Gd4B4O11F2 in C2/c | r2SCAN shifted to the HSE06 gap | photon energy hν at the 1 per micron onset of direct absorption 7.25 eV | theoretical excess of the optical onset over the energy gap 0.16 eV | photon energy hν at the 10 per micron onset of direct absorption 7.48 eV | direct absorption coefficient at 589 nm 0.00 per μm | ideal solar cell efficiency η (thickness L = 0.5 μm, direct absorption) 0.0 %
C11H11N3S2 in P-1 | r2SCAN+rVV10 shifted to the HSE06 gap | photon energy hν at the 1 per micron onset of direct absorption 3.78 eV | theoretical excess of the optical onset over the energy gap 0.10 eV | photon energy hν at the 10 per micron onset of direct absorption 3.91 eV | direct absorption coefficient at 589 nm 0.00 per μm | ideal solar cell efficiency η (thickness L = 0.5 μm, direct absorption) 0.3 %
EuHf(PO4)2 in C2/m | r2SCAN shifted to the HSE06 gap | photon energy hν at the 1 per micron onset of direct absorption 3.10 eV | theoretical excess of the optical onset over the energy gap 0.08 eV | photon energy hν at the 10 per micron onset of direct absorption 5.09 eV | direct absorption coefficient at 589 nm 0.00 per μm | ideal solar cell efficiency η (thickness L = 0.5 μm, direct absorption) 3.5 %
Al3BC3 in P63cm | r2SCAN shifted to the HSE06 gap | photon energy hν at the 1 per micron onset of direct absorption 3.54 eV | theoretical excess of the optical onset over the energy gap 0.97 eV | photon energy hν at the 10 per micron onset of direct absorption 4.45 eV | direct absorption coefficient at 589 nm 0.00 per μm | ideal solar cell efficiency η (thickness L = 0.5 μm, direct absorption) 1.2 %
C9H7ClO2 in P21/c | r2SCAN+rVV10 shifted to the HSE06 gap | photon energy hν at the 1 per micron onset of direct absorption 5.81 eV | theoretical excess of the optical onset over the energy gap 0.04 eV | photon energy hν at the 10 per micron onset of direct absorption 6.06 eV | direct absorption coefficient at 589 nm 0.00 per μm | ideal solar cell efficiency η (thickness L = 0.5 μm, direct absorption) 0.0 %
LiBaHf2F11 in I4/m | r2SCAN shifted to the HSE06 gap | photon energy hν at the 1 per micron onset of direct absorption 9.16 eV | theoretical excess of the optical onset over the energy gap 0.11 eV | photon energy hν at the 10 per micron onset of direct absorption 9.43 eV | direct absorption coefficient at 589 nm 0.00 per μm | ideal solar cell efficiency η (thickness L = 0.5 μm, direct absorption) 0.0 %
NaZn(OH)3 in P42bc | r2SCAN shifted to the HSE06 gap | photon energy hν at the 1 per micron onset of direct absorption 5.32 eV | theoretical excess of the optical onset over the energy gap 0.09 eV | photon energy hν at the 10 per micron onset of direct absorption 6.01 eV | direct absorption coefficient at 589 nm 0.00 per μm | ideal solar cell efficiency η (thickness L = 0.5 μm, direct absorption) 0.0 %
Sr2TiF7 in P21/c | r2SCAN+U shifted to the HSE06 gap | photon energy hν at the 1 per micron onset of direct absorption 5.45 eV | theoretical excess of the optical onset over the energy gap 2.18 eV | photon energy hν at the 10 per micron onset of direct absorption 7.96 eV | direct absorption coefficient at 589 nm 0.00 per μm | ideal solar cell efficiency η (thickness L = 0.5 μm, direct absorption) 0.3 %